Computed values

formula  system  theory  remark  result
clean TiN(100)  reaction Ru(tmm)(CO)3 → Ru(tmm)(CO)2* + CO* (Ru(tmm)(CO)3 = tricarbonyl(trimethylenemethane)ruthenium) at a full inhibitor layer of imidazole (bound by imidazole → C3H3N2* + ½ H2; 3.9 per nm²), less one molecule per cell,, cell footprint 1.78 nm²  rev-vdW-DF2//r2SCAN+rVV10  not checked against measurements; from a constrained structure, not a true saddle; the inhibitors move aside, over an unknown barrier; the top may be a constrained point on the way into the layer  transition-state energy referenced to the reactants at infinite separation 0.01 eV; transition-state energy difference between the inhibited and uninhibited surfaces (inhibited − uninhibited, each at its best site) 0.31 eV
clean W(110)  reaction Mo(NMe2)4 → C8H23MoN4* + H* (by C-H scission; Mo(NMe2)4 = tetrakis(dimethylamido)molybdenum) at a full inhibitor layer of aniline (bound by aniline → C6H6N* + ½ H2; 2.7 per nm²), cell footprint 1.48 nm²  rev-vdW-DF2//r2SCAN+rVV10  not checked against measurements; the inhibitors move aside, over an unknown barrier  transition-state energy referenced to the reactants at infinite separation 0.35 eV; activation energy from the adsorbed state 1.06 eV; transition-state energy difference between the inhibited and uninhibited surfaces (inhibited − uninhibited, each at its best site) 4.17 eV; energy change of reaction from isolated reactants to adsorbed products -0.13 eV
monoclinic HfO2(-111) hydroxylated to 2.3 OH/nm² at terminal sites and 2.3 OH/nm² at bridging sites  reaction O-H* + MoCl5 → O-MoCl4* + HCl (with that O pulled off the surface), cell footprint 1.31 nm²  HSE06-D3(BJ)//r2SCAN+rVV10  r2SCAN+rVV10 missed its lab check on barriers; a lower path may exist; other bonds change too  transition-state energy referenced to the reactants at infinite separation -2.21 eV
clean Cu(111)  reaction Ru(acac)3 → Ru(acac)2* + acac* (Ru(acac)3 = tris(acetylacetonato)ruthenium), cell footprint 1.48 nm²  rev-vdW-DF2//r2SCAN+rVV10  r2SCAN+rVV10 missed its lab check on barriers; the saddle may be that of another motion  transition-state energy referenced to the reactants at infinite separation -0.09 eV